At the RPBE//r2SCAN+rVV10 level, the etch step (*O)SiF3 + *Si-F → *O-*Si + SiF4(g) (SiF4 leaving, with a neighbour's F; once the site has reacted with 1 HF) on α-quartz SiO2(0001) with 9.7 F per nm² (1.44 nm² cell) (remark: r2SCAN+rVV10 missed its lab check on desorption; a better way to the gas may need less) shows a desorption energy of the gas-phase product of -0.13 eV.